First-principles data

Compound  Symmetry  Theory  Remark  Formation energy from the elements [eV atom⁻¹]
Pb4CdZn2STe6  Cm  r²SCAN  -  -0.44
Zr6MoCu  Pmmm  MACE-MPA-0 (machine-learned potential)  -  -0.04
YAu2Cu3O6  C2/m  r2SCAN-L  doubtful: it includes the strain energy of another functional's geometry  -1.00
YTaN2O  P21/c  GGA-PBEsol  -  -2.09
ZrHf2Se4Te2  Cm  r2SCAN+D3(BJ)  -  -1.37
CoPd2ZrSi4  Pm  LDA  doubtful: it includes the strain energy of another functional's geometry  -0.59
YIr2B2  Fddd  MACE-MPA-0 (machine-learned potential)  doubtful: it relaxed to a cell whose proportions differ from the given one's by over 8%  -0.75
VRe  Pm-3m  r²SCAN  -  -0.44